amorphous InGaZnO4, O atom (bonded to 1 In and 2 Ga; 2.62 Å from the defect) at interstitial H (charge -1; as H on metal; nearest metals Zn at 1.6 Å, In at 2.1 Å, Zn at 2.8 Å, In at 3.0 Å and Ga at 3.3 Å) by r2SCAN (remark: such values missed their lab check; a learned potential made the glass; usually not the lowest form at this charge) => ¹⁷O C_Q 6.72 MHz, quadrupolar asymmetry parameter ηQ 0.06